r2SCAN-D4//ωB97X-D3(BJ) gives the gas-phase electron-impact dissociative ionization In(allyl) + e⁻ → allyl⁺ + In + 2e⁻ (remark: not checked against measurements; a structure keeps a stray imaginary mode) a 0 K thermochemical threshold energy of 10.11 eV. optB88-vdW//rev-vdW-DF2 gives the elementary step H2* → 2H* on Ir(111) in the presence of 5.8 CO* per nm² (1.03 nm² cell) (remark: the same calculation in rev-vdW-DF2 missed its lab check on clean surfaces' barriers; the saddle is mainly another motion than the bond's breaking) a reaction barrier measured from the adsorbed reactant of 0.16 eV, a reverse activation barrier from the separately adsorbed products of 0.82 eV and a transition-state energy relative to the gas-phase reactant of 0.05 eV. ωB97M-V/SMD//B3LYP-D4 gives HF2⁻-induced Si–H bond rupture in Si(SiH3)F2-H (a molecular model of silicon) in aqueous media (3 further explicit waters, etchant at 1 mol/L, associative path) (remark: this method missed its lab check) a gas-phase electronic term ΔE‡_gas of the Gibbs energy of activation at 25 °C of 82.8 kJ mol⁻¹, a continuum solvation contribution to ΔG‡ at 25 °C of -42.5 kJ mol⁻¹, a ZPE correction to the activation free energy at 25 °C of -7.3 kJ mol⁻¹, a thermal enthalpy component of the free energy barrier at 25 °C of -3.7 kJ mol⁻¹ and an entropic contribution (−TΔS‡) to the Gibbs free energy of activation at 25 °C of 7.8 kJ mol⁻¹. PBEsol (partly with r2SCAN force constants) + T-matrix and Boltzmann transport gives Ag on a lattice site (AgSi) in Si-I (charge +1, no free-carrier scattering, 1e20 defects/cm³) (remark: the same calculation in r2SCAN missed its lab check on dopants that give free carriers; rough, as its electronic state depends on the k-points; the force constants are rough; sensitive to a small gap between the defect's levels) a mean inverse phonon lifetime at 1 THz from defect-induced force-constant changes alone of 2.9 ns⁻¹, a mean inverse phonon lifetime at 1.5 THz from defect-induced force-constant changes alone of 48 ns⁻¹, a mean inverse phonon lifetime at 2 THz from defect-induced force-constant changes alone of 290 ns⁻¹, a mean inverse phonon lifetime at 3 THz from defect-induced force-constant changes alone of 180 ns⁻¹, a mean inverse phonon lifetime at 4 THz from defect-induced force-constant changes alone of 140 ns⁻¹ and a mean inverse phonon lifetime at 6 THz from defect-induced force-constant changes alone of 110 ns⁻¹. vdW-DF2 predicts that pyrrole adsorbed on TiN(111), with a full layer of O in the places of the next N (coverage 1.08 per nm², intact) (remark: an idealized termination; a bond of the surface opens) has a shortest bond from adsorbate C to surface Ti of 2.41 angstrom. B2GP-PLYP-D3(BJ)//ωB97X-D3(BJ) gives the gas-phase dissociative electron attachment e⁻ + CF3C≡CH → CF3⁻ + C2H (parent molecule: 3,3,3-trifluoropropyne) (remark: not checked against measurements) a 0 K thermochemical threshold energy of 3.74 eV. transition-state theory on r2SCAN+rVV10 gives the reaction [I]* + Hf(NMe2)4 → NMe2* + [I]Hf(NMe2)3 (Hf(NMe2)4 = tetrakis(dimethylamido)hafnium) at a full inhibitor layer of iodoethane (bound by EtI → C2H5* + I*; 2.7 per nm²) on bare Cu(111) (1.48 nm² cell, gas at 10 Pa) (remark: not checked against measurements; from a constrained structure, not a true saddle; with estimated vibrations) a base-10 logarithm of the Arrhenius A factor for reaction from the adsorbed precursor state in s⁻¹ at 250 °C of 9.9 and a log10(k/s⁻¹) from the adsorbed state at 250 °C of -4.8. transition-state theory on r2SCAN+rVV10 predicts that Mo(CO)6 adsorbed on a full inhibitor layer of N,N-dimethylaniline (bound by PhNMe2 → C8H10N* + ½ H2; 2.0 per nm²), less one molecule per cell, on bare W(110) slab (1.48 nm² cell) (remark: not checked against measurements; the adsorbed molecule has taken so much charge that it has all but reacted; with estimated vibrations) has an Arrhenius activation energy for molecular desorption (250 °C) of 5.31 eV, a log10 of the attempt frequency for molecular desorption in s⁻¹ at 250 °C of 19.5, a log10(k_des/s⁻¹) for molecular desorption at 150 °C of -43.7, a log10(k_des/s⁻¹) for molecular desorption at 250 °C of -31.6 and a log10(k_des/s⁻¹) for molecular desorption at 350 °C of -23.4. optB88-vdW//r2SCAN+rVV10 predicts that the reaction [C5H7O2]* + Mo(NtBu)2(NMe2)2 → NMe2* + [C5H7O2]Mo(NtBu)2(NMe2)* (Mo(NtBu)2(NMe2)2 = bis(tert-butylimido)bis(dimethylamido)molybdenum) at a full inhibitor layer of acetylacetone (enol) (bound by Hacac → C5H7O2* + ½ H2; 3.3 per nm²) on bare Mo(110) slab (1.54 nm² cell) (remark: not checked against measurements; from a constrained structure, not a true saddle) has a transition-state level, with the zero of energy at the separated reactants of 3.66 eV and an activation energy Ea referenced to the adsorbed state of 4.65 eV. a collision-limit estimate on CCSD(T)//PBE0-D3(BJ) predicts that the gas-phase reaction PH2(SMe) → PH2 + SMe (remark: not checked against measurements) has a log10 of the upper-bound first-order rate constant (s⁻¹) in the high-pressure limit at 200 °C of -10.7, a log10 of the upper-bound first-order rate constant (s⁻¹) in the high-pressure limit at 300 °C of -5.7 and a log10 of the upper-bound first-order rate constant (s⁻¹) in the high-pressure limit at 400 °C of -2.2. r2SCAN+rVV10 predicts that the (010) 180° DW in polar Pca21-phase ZrO2 (with the tetragonal pattern kept and the polar layers in register) (remark: not checked against measurements) has a calculated VBM–CBM gap (of a single domain, on the supercell's k-mesh) of 4.41 eV, a calculated VBM–CBM gap (with the walls, on the supercell's k-mesh) of 4.41 eV, a valence band maximum relative to that of a single domain of 0.02 eV and a change in conduction band minimum from the single-domain value of 0.03 eV. B2GP-PLYP-D3(BJ)//ωB97X-D3(BJ) predicts that gaseous NbF (name: niobium monofluoride) (remark: the triplet is spin-contaminated, so the true gap may differ much) has an electronic energy of the triplet state with respect to the quintet state of 0.51 eV.